First-principles data

When ordered TiIn0.8Al0.2(101) [P4/mmm] (8.7 Å film) is calculated with LDA (remark: doubtful: it includes the strain energy of another functional's geometry), the E_surf is 1.78 J/m^2.

When BaEu2NiO5(100) [Immm] (5.7 Å film) is calculated with r2SCAN, the magnetic moment is 1.56 μ_B/atom.

When RhAg2F8(100) [C2/m] (9.6 Å film) is calculated with r2SCAN (remark: doubtful), the E_vac − EF is 7.43 eV.

We ran PET-MAD-S 1.6 (machine-learned potential) on Sr2P [R-3m] and found that its atomic volume is 41.7 Å³/atom.

We ran PBEsol on Heusler MgNi2Sb(110) (4.3 Å film) (remark: doubtful) and found that its DOS near EF (about ±0.2 eV) is 0.671 states/eV per atom.

When the (110) surface of Au8Ag3Ga2 [Cmmm] (13.9 Å film) is calculated with HSE06 (remark: doubtful: it includes the strain energy of another functional's geometry), the E_surf is 0.68 J/m^2.

We ran PET-OMat-S (machine-learned potential) on Ta2Cr3Mn [Cmmm] and found that its isotropic aggregate VS is 2.763 km/s and its Debye temperature (elastic) is 377.7 K.

We ran r2SCAN+D3(BJ) on Sn3PtS8 [P-3m1] and found that its theoretical density is 5.115 g/cm^3, its avg. NN distance rNN is 2.470 Å, its cell parameter a is 7.259 Å, its unit-cell edge length c is 5.746 Å, its average bond length from Sn to its 6 closest atoms is 2.564 Å and its average bond length from Pt to its 6 closest atoms is 2.401 Å.

We ran HSE12+SOC on a neutral Nb monovacancy in ScNb2Si2 [P4/mbm] (30-atom cell) and found that its DOS near EF (about ±0.4 eV) is 0.363 states/eV per atom.

We ran r2SCAN on Nb3VO8 [Pm] and found that its spin polarization near EF is 32.61 % and its largest local magnetic moment (spin contribution) is 1.900 Bohr magnetons.

When Mg3In2Sn3 [P-1] is calculated with HSE06 (remark: doubtful: the cell's symmetry or starting geometry may have kept it from a lower structure), the DOS near EF (about ±0.4 eV) is 0.361 states/eV per atom.

We ran MACE-MPA-0 (machine-learned potential) on yttrium orthotantalate(110) [I41md] (4.9 Å film) and found that its E_surf is 0.64 J/m^2.

We ran r2SCAN on a Li substitutional on Pd (5-fold site) in Ca2Pd3AgSb4 [C222] (1 in 9) and found that its ΔE_sub is 0.32 eV.

We ran r2SCAN on a neutral In-on-Sc antisite defect in ScPd5In4 [P4/mmm] (40-atom cell, from the pure elements) and found that its formation energy is 0.65 eV.

When Ba2MgAgAl4 [C2/m] is calculated with PBEsol, the atomic volume is 27.4 Å³/atom.

We ran r2SCAN on Rh2ZnB(110) [Cmcm] (8.4 Å film) and found that its E_vac − EF is 4.19 eV.